formula  case  theory  remark  result
a free-standing (101) film of 5 cation layers cut from tetragonal (P42/nmc) Hf0.5Zr0.5O2  indexed on a 3.6 × 3.6 × 5.2 Å cell, Hf and Zr in alternate planes, with 5 H2O taken up on each face per 45 Å² cell  r²SCAN+rVV10  not checked against measurements  formation energy relative to monoclinic P21/c bulk and gas-phase H<sub>2</sub>O at 0 K -63.1 meV per cation; parent-crystal ΔE vs. bulk monoclinic (P21/c) 94.9 meV per cation
free-standing (100) slab of antipolar orthorhombic (Pbca) HfO<sub>2</sub> with 6 cation layers  indexed on a 10.0 × 5.2 × 5.0 Å cell, with 3 H2O taken up on each face per 26 Å² cell  one-shot HSE06 on r²SCAN+rVV10 orbitals and geometries  not checked against measurements  formation energy relative to monoclinic P21/c bulk and gas-phase H<sub>2</sub>O at 0 K -20.3 meV per cation; parent-crystal ΔE vs. bulk monoclinic (P21/c) 56.9 meV per cation
free-standing ZrO<sub>2</sub> slab (parent phase: monoclinic P21/c, orientation: (-111), cation layers: 3)  with 4 H2O taken up on each face per 44 Å² cell  LDA on r²SCAN+rVV10 geometries  not checked against measurements  formation energy relative to monoclinic P21/c bulk and gas-phase H<sub>2</sub>O at 0 K -368.2 meV per cation